{"compound": "reaction SiHCl2* → SiCl2* + H* on Si-terminated ZrSi2(021) (axes c < a < b)", "method": "harmonic transition-state theory on optB88-vdW//rev-vdW-DF2", "remark": "the same calculation in rev-vdW-DF2 missed its lab check on barriers; the barrier may be too low, as DFT didn't follow the whole path", "log10 of the forward rate constant in s⁻¹ (200 °C)": 7.9, "log10 of the forward rate constant in s⁻¹ (300 °C)": 8.8, "log10 of the forward rate constant in s⁻¹ (400 °C)": 9.4, "log10 of the backward rate constant in s⁻¹ (300 °C, per site at unit coverages)": 5.8}
{"compound": "S on N's site in free-standing monolayer h-BN", "method": "r2SCAN+rVV10 + SOC", "remark": "the conduction band edge is a weakly bound state; such values missed their lab check", "transition level below conduction band (+1/0) [eV]": 2.52, "transition level below conduction band (0/-1) [eV]": 0.90}
{"compound": "Ru(0001), with a full layer of H in fcc hollows", "system": "reaction HfCp(NMe2)3 → Hf(NMe2)3* + C5H5* (HfCp(NMe2)3 = (cyclopentadienyl)tris(dimethylamido)hafnium), 1.01 nm² cell", "method": "r2SCAN+rVV10", "remark": "this method missed its lab check on barriers; crowded by its periodic images", "transition-state energy (relative to the separated reactants) [eV]": 0.85}
{"compound": "gaseous SnH2(NMe2)⁻", "system": "singlet, anion of: (dimethylamido)dihydridotin", "method": "ωB97X-D3(BJ)", "zero-point energy [eV]": 2.511}
{"compound": "amorphous HfO₂ with 6.7 F/nm²", "system": "etch step *HfF5 + *O + HF(g) + HF(g) → *HfF5-F + *O-H + HF(g) (HF splitting its H-F bond over HfF5 and O, with a second HF as the proton's relay), at a site where one Hf atom starts bonded to F at 1.89, F at 2.06, F at 2.09, F at 2.15, F at 2.16, O at 1.96 Å, 1.19 nm² cell", "method": "transition-state theory on r2SCAN+rVV10", "remark": "not checked against measurements; one patch of a glass that a learned potential made; one site of one small amorphous model; the barrier may be largely the molecule's release from another site; the products lie above the transition state; the surface is metastable, as it has a lower form", "log10 of the rate constant of crossing the barrier in s⁻¹ (from the adsorbed state, 25 °C)": 5.1, "log10 of the rate constant of crossing the barrier in s⁻¹ (from the adsorbed state, 250 °C)": 8.7, "log10 of the rate constant of crossing the barrier in s⁻¹ (from the adsorbed state, 600 °C)": 10.7}
{"compound": "osbornite (titanium nitride)", "system": "Ti-site Y (Y_Ti)", "method": "RPBE", "remark": "not checked against measurements", "isotropic principal value of the elastic dipole (positive if it expands the crystal) [eV]": 16.0}
{"compound": "Mo in place of one W atom 4.6 Å below the W(100) surface", "method": "BEEF-vdW on rescaled rev-vdW-DF2 geometries", "remark": "the same calculation in rev-vdW-DF2 missed its lab check on pure metals", "substitution energy (Mo taken from solid Mo, W returned to solid W) [eV]": -0.05}
{"compound": "a-SiO₂ functionalized with OH at 4.1 groups/nm²", "system": "Si atom (in C4H13N2Si; bonded to H and 2 N, and to O of the surface) of the adsorbed product of the step O-H* + SiH(NMe2)3 → O-SiH(NMe2)2* + HNMe2, 0.69 nm⁻² coverage", "method": "PBEsol ΔSCF on r2SCAN+rVV10 geometries", "remark": "its lab check passed, but had no case like this; one small patch, and a learned potential made the glass; the surface is metastable, as it has a lower form; the product may have lower forms", "core-level Si 2p3/2 binding energy (from the vacuum level of the adsorbate-free surface, calibrated to one measured line) [eV]": 107.11, "core-level Si 2p3/2 binding-energy shift (relative to the substrate's own line) [eV]": -1.47}
{"compound": "Al/Nb-terminated D022 Al3Nb(001) with a flat, clean surface", "system": "(1×1) surface cell", "method": "r2SCAN + Boltzmann transport", "remark": "this method missed its lab check on pure metals", "diffuseness 1 - p of electron scattering (share of drift momentum lost, 0 if specular)": 0.011, "added resistivity times thickness per surface of a thick film [μΩ cm nm]": 1.41, "diffuseness 1 - p of electron scattering (share of drift momentum lost, 0 if specular) (before relaxation)": 0.020, "added resistivity times thickness per surface of a thick film (if it were fully diffuse) [μΩ cm nm]": 123.21}
{"compound": "oxygen vacancy (V_O) in amorphous indium zinc oxide with In:Zn = 1:2", "method": "DD-PBE0", "remark": "a learned potential made the glass; not checked against measurements", "standard deviation over sites of the lowest single-hop barrier (charge +2, the vacancy moves) [eV]": 0.26}
{"compound": "A-lanthana", "system": "N-N pair (N_O–N_O), energetically preferred configuration in each charge state", "method": "HSE06", "remark": "not checked against measurements", "relaxation volume (charge +3, Fermi level at the valence band top) [Å³]": 15.4, "relaxation volume (charge +3, Fermi level at the conduction band bottom) [Å³]": 17.9}
{"compound": "surface reaction H₂(ad) → 2 H(ad) on Mo(110) with coadsorbed cyclopentadienyl at 1.7 nm⁻²", "system": "slab cell with a surface area of 1.75 nm²", "method": "rev-vdW-DF2", "remark": "this method missed its lab check on clean surfaces' barriers; the clean surface's cell may differ in width", "energy of the transition state less that on the clean surface, both relative to the gas [eV]": 0.02}
{"compound": "body-centred cubic W(110) / melt-quenched W₅Si₃ / body-centred cubic W(110) structure with a W₅Si₃ thickness near 10 Å", "system": "energetically most favorable of 3 small supercell samples, bottom-to-top layer order, in-plane alignment with close-packed rows parallel", "method": "r2SCAN", "remark": "a learned potential made the glass; the film has at least partly crystallized", "mean Bader charge of the interlayer's W atoms [e]": 0.18, "mean Bader charge of the interlayer's Si atoms [e]": -0.37}
{"compound": "adsorbate-free Ir (111) facet", "system": "C atom (bonded to 3 H and O) of intact adsorbed SiMe3(OMe), 0.98 nm⁻² coverage", "method": "r2SCAN ΔSCF on r2SCAN+rVV10 geometries", "remark": "its lab check passed, but had no case like this", "core-level C 1s binding energy (from the Fermi level, calibrated to one measured line) [eV]": 285.62}
{"compound": "bare (111) face of copper", "system": "tricarbonyl(trimethylenemethane)ruthenium adsorbed on a full inhibitor layer of ethanethiol (bound by EtSH → C2H5S* + ½ H2; 6.1 per nm²), less one molecule per cell,, in-plane cell area 1.48 nm²", "method": "optB88-vdW//r2SCAN+rVV10", "remark": "not checked against measurements", "molecular adsorption energy (negative if bound) [eV]": -0.70}
{"compound": "one N atom replacing one O atom in amorphous In-Ga-Zn oxide (In:Ga:Zn atomic ratio 1:2:1)", "system": "at an O site with original bond lengths of 1.82 and 1.87 Å (Ga–O) and 2.08 Å (In–O)", "method": "HSE06", "remark": "a learned potential made the glass; not checked against measurements, and a related check on crystals missed; a single hole may be bound too weakly; one site in one model", "effective correlation energy U [eV]": 0.97}